Simulation summary

* Ca2Zr3O8 (C2/m), (100) surface, ending in Ca over 2 O, from the bulk band edges: r2SCAN EA 0.31 eV
* TiMnSb2O8(010) surface (Cmmm, orthorhombic), outermost layer 2 O, subsurface MnTiSb2O4, from the bulk band edges: r2SCAN+U EA 5.49 eV
* Ta2Zn3O8(001) surface (C2/c, monoclinic), outermost layer half a layer of Zn, subsurface O, O, Ta, 2 O, Zn, 2 O, Ta, O, O, 2 Zn and O, from the bulk band edges: HSE06 EA 3.12 eV
* BaSrMn2O6 (P63/mmc), (10-11) surface, ending in BaO2 (out of BaO3) over Sr, from the bulk band edges: HSE06 EA 2.00 eV
* Co3Fe(PO4)4 (Pm), (010) surface, ending in 2 O over CoFeP2O4, from the bulk band edges: HSE06 EA 6.90 eV
* carbon dioxide(101) surface (P4_2/mnm, tetragonal), outermost layer O, subsurface C, from the bulk band edges: HSE06 EA 1.41 eV
* 6H-ZnS (P63mc), (10-10) surface, ending in half a plane of ZnS over ZnS, from the bulk band edges: HSE06 EA 3.44 eV [lab value: ZnS (cubic, F-43m): electron affinity = 3.9 eV (298 K)]
* Ga2CuAgO4(10-11) surface (P-6m2, hexagonal), outermost layer half a layer of Ga, subsurface O, from the bulk band edges: HSE06 EA 3.21 eV
* copper sulfate(011) surface (Pnma, orthorhombic), outermost layer half a layer of CuO2, subsurface O, from the bulk band edges: r2SCAN EA 6.49 eV
* VMg4N4(001) surface (P-1, triclinic), outermost layer half a layer of Mg, subsurface N, from the bulk band edges: HSE06 EA 3.68 eV
* Pb2CrF7 (P21/c), (011) surface, ending in F over F, F, Cr, F, Pb and F, from the bulk band edges: HSE06 EA 3.18 eV
* alpha-dicalcium silicate hydrate (Ca2SiO5H2), (010) surface plane, outermost layer CaO2, subsurface CaO, from the bulk band edges: r2SCAN EA 0.79 eV
* GaZn2CuTe4(101) surface (I-42m, tetragonal), outermost layer half a layer of Cu, subsurface Te, from the bulk band edges: r2SCAN+rVV10 EA 3.78 eV
* MoY2O6(010) surface (C2/c, monoclinic), outermost layer 2 O, subsurface 2 O, 2 O and Y, from the bulk band edges: r2SCAN EA 4.71 eV
* CuSrTeF(100) surface (P4/nmm, tetragonal), outermost layer CuSrTeF, subsurface CuSrTeF, from the bulk band edges: HSE06 EA 1.38 eV
* AlLiK2P2(011) surface (Ibam, orthorhombic), outermost layer P, subsurface K, from the bulk band edges: r2SCAN EA 1.60 eV
* SnSr3S4(001) surface (I4/mmm, tetragonal), outermost layer SrSnS2, subsurface Sr2S2, from the bulk band edges: HSE06 EA 2.73 eV
* Ba2Ge(100) surface (Pnma, orthorhombic), outermost layer Ba, subsurface Ba and 2 Ge, from the bulk band edges: HSE06 (remark: The ionisation energy lies outside the usual range, so it may be wrong) EA 1.55 eV
* Sn2PdRuNb2(001) surface (I-42d, tetragonal), outermost layer half a layer of RuPd, subsurface Nb2Sn2, from the bulk band edges: r2SCAN EA 3.77 eV
* Sn2Sr3O7(111) surface (Cmcm, orthorhombic), outermost layer half a layer of Sr, subsurface O, from the bulk band edges: HSE06 EA 1.29 eV
* β-antimony trioxide(110) surface, outermost layer Sb, subsurface O, from the bulk band edges: HSE06 EA 2.44 eV
* RhMgSr2O6(001) surface (I4/m, tetragonal), outermost layer MgRhO4, subsurface Sr2O2, from the bulk band edges: r2SCAN EA 5.51 eV
* HfLa2O5(001) surface (Pnma, orthorhombic), outermost layer O, subsurface La, from the bulk band edges: r2SCAN EA 0.81 eV
* OsK2COBr5(001) surface (Pnma, orthorhombic), outermost layer O, subsurface Br, C, Br, Br and 2 K, from the bulk band edges: HSE06 EA 5.04 eV